crystal; symmetry; system; theory; remark; result
NbZr₃N₃; Cmcm; (001) slab, 11.5 Å thick film; DFT-PBEsol; -; surface energy 1.8 J/m2
PdTe₄; P1̄; Hᵢ⁰, 30-atom cell, Pd-rich growth conditions; MACE-MPA-0 (machine-learned potential); doubtful: it includes the strain energy of another functional's geometry; defect formation energy 0.4 eV